Compound & Symmetry & Case & Theory & Surface energy [J/m2] \\
\hline
ordered Hf0.75Zr0.25O2(11-2) slab & P-1 & terminated by 2 O, with 2 O and 2 O beneath & r2SCAN & 1.23 \\
NbSbF10(001) slab & P-1 & F-terminated, with F beneath & r2SCAN+rVV10 & 0.14 \\
hexagonal NbSi2(10-11) slab & - & terminated by half a layer of Si, with Si beneath & r2SCAN & 1.94 \\
Mg3Ta2O8(001) slab & C2/c & terminated by half a layer of Mg, with 2 O beneath & r2SCAN & 0.93 \\
C6H2Cl4InN2S4(110) slab & Cmcm & terminated by Cl (out of N2H2Cl), with 2 Cl (out of S2Cl2), In, 2 S (out of S2Cl2), N2H2 (out of N2H2Cl) and C4Cl beneath & r2SCAN+rVV10 & 0.26 \\
Nd2CuO4-type La2PdO4(001) slab & - & terminated by half a layer of PdO2, with La beneath & r2SCAN & 1.31 \\
SmAuSn(10-10) slab & P63mc & terminated by half a layer of Sm, with AuSn beneath & r2SCAN & 1.35 \\
Ti3AlO & Cmcm & (010) surface, ending in half a plane of O over Ti & r2SCAN & 2.04 \\
SrCa2Ag & Cmcm & (100) surface, ending in SrCa2Ag over SrCa2Ag & r2SCAN & 0.53 \\
Nd5Ga3 & I4/mcm & (101) surface, ending in half a plane of Nd over Nd and Ga & r2SCAN & 1.00 \\
Sr3Ge2As4(100) slab & P21/c & terminated by Sr (out of SrGe), with half a layer of As, Ge, 2 Sr, Ge (out of SrGe) and As beneath & r2SCAN+rVV10 & 1.02 \\
Al2Ti5N3(01-12) slab & R-3m & Al-terminated, with Ti, Ti, N and TiN beneath & r2SCAN & 1.81 \\
SrSi(AsO4)2(11-2) slab & C2/m & O-terminated, with O beneath & r2SCAN & 0.60 \\
V2PdC & R-3m & (10-11) surface, ending in half a plane of Pd over V & r2SCAN & 2.42 \\
La2N2Se & C2/c & (001) surface, ending in N over La & r2SCAN & 0.95 \\
β-Rb2C2O4(021) slab & - & O-terminated, with Rb beneath & r2SCAN & 0.24 \\
ZnInAsTe(11-20) slab & R3m & ZnInAsTe-terminated, with ZnInAsTe beneath & r2SCAN+rVV10 & 0.58 \\
Ti5C4O(0001) slab & R-3m & terminated by half a layer of O, with Ti beneath & r2SCAN & 1.57 \\
La3Ni4Al2(100) slab & C2/m & terminated by half a layer of La, with Ni beneath & r2SCAN & 1.05 \\
KNa2BN2(100) slab & I4/mmm & KNa2BN2-terminated, with KNa2BN2 beneath & r2SCAN & 0.60 \\
SmCuP2 & I4/mmm & (001) surface, ending in half a plane of P over Sm & r2SCAN & 1.11 \\
CaCr2Al20(110) slab & Fd-3m & terminated by half a layer of CrAl, with 2 Al beneath & r2SCAN & 1.16 \\
Sc4Se3S2(101) slab & C2/m & Sc4Se3S2-terminated, with Sc4Se3S2 beneath & r2SCAN & 0.53 \\
BaNb2N4(010) slab & Cc & N-terminated, with Nb beneath & r2SCAN & 1.53 \\
ZrAu2(101) slab & I4/mmm & Au-terminated, with Zr beneath & r2SCAN & 1.80 \\
delafossite CuInO2(11-20) slab & - & CuInO2-terminated, with CuInO2 beneath & r2SCAN & 1.08 \\
MgCN2(10-11) slab & P63/mmc & terminated by half a layer of Mg, with N beneath & r2SCAN & 0.95 \\
Y3SbO7(011) slab & Cmcm & O-terminated, with 2 O beneath & r2SCAN & 1.08 \\
TiW(010) slab & P21/m & TiW-terminated, with TiW beneath & r2SCAN & 2.57 \\
c-TiS2(110) slab & - & terminated by half a layer of TiS2, with TiS2 beneath & r2SCAN & 0.58 \\
BaNi2S4(010) slab & P21/m & terminated by half a layer of NiS2, with BaNiS2 beneath & r2SCAN & 0.82 \\
Cu2ZrTe2S(100) slab & C2/m & Cu-terminated, with TeS beneath & r2SCAN & 0.24 \\